Calculated properties

Sr2PdAg [P21/m] by HSE03 => D(E) averaged from about 0.4 eV below to about 0.4 eV above EF 0.432 states/eV per atom
Rh2AuIn [P4/mmm] by PET-OMAD-S (machine-learned potential) => E_f -0.2 eV per atom
RbCl2 [I4/mmm], (100) surface, 4.5 Å film by r2SCAN+SOC => E_vac − E_CBM 3.5 eV
Ta2CrS6 [P-31m] by HSE06+D3(BJ) => magnetic moment 0.2 μB per atom